DFT results

compound & space group & method & elastic shear modulus [GPa] & modulus of elasticity [GPa] & transverse contraction ratio & crystallographic density Dx [g/cm3] & inverse volume compressibility [GPa] & A^U \\
\hline
V10Ge7 & P-31m, #162 & DFT-r2SCAN & 102 & 241 & 0.18 & 7.06 & 125 & 0.20 \\
Sr2Pd4Zn3Ge & P-4m2, #115 & DFT-r2SCAN & 14.5 & 41.1 & 0.42 & 7.33 & 82.2 & 5.5 \\
Mg2Pd3Al & P-3m1, #164 & DFT-r2SCAN & 40.2 & 109 & 0.35 & 7.24 & 124 & 2.8 \\
C12H18Mn3N4O18 & P-1, #2 & r2SCAN+U+rVV10 & 16.8 & 43.6 & 0.30 & 2.22 & 29.3 & 3.8 \\
BaZn(CO3)2 & R-3 & DFT-r2SCAN & 26.7 & 72.3 & 0.35 & 4.32 & 70.7 & 2.5 \\
Y6C3Te & P21/m & DFT-r2SCAN & 42.2 & 107 & 0.26 & 5.23 & 75.0 & 0.15 \\
Sc2BiP & P6_3/mmc, #194 & DFT-r2SCAN & 40.2 & 103 & 0.28 & 6.05 & 78.4 & 1.2 \\
double perovskite Ba2MnMoO6 & Fm-3m & r2SCAN+U & 68.4 & 175 & 0.28 & 6.28 & 133 & 0.14 \\
Mg2RhCu3 & R-3m, #166 & DFT-r2SCAN & 48.2 & 127 & 0.32 & 6.56 & 120 & 0.29 \\
Ti2TaAlC2 & P63/mmc & DFT-r2SCAN & 134 & 322 & 0.20 & 7.01 & 181 & 0.05 \\
MgZr4Ru5 & P4/mmm, #123 & DFT-r2SCAN & 83.2 & 215 & 0.29 & 8.79 & 171 & 0.40 \\
L12 MnPt3 & - & DFT-r2SCAN & 93.4 & 247 & 0.32 & 17.8 & 229 & 0.41 \\
Nb2PdPt & Cmmm, #65 & DFT-r2SCAN & 99.5 & 261 & 0.31 & 12.5 & 227 & 1.6 \\
Zr3NiSi3 & C2/m & DFT-r2SCAN & 96.5 & 241 & 0.25 & 6.00 & 159 & 0.19 \\
LaPd4As3 & P4/mmm, #123 & DFT-r2SCAN & 31.7 & 87.4 & 0.38 & 8.82 & 120 & 0.40 \\
Y4In2O & I4/mmm, #139 & DFT-r2SCAN & 44.3 & 110 & 0.24 & 5.66 & 71.0 & 0.30 \\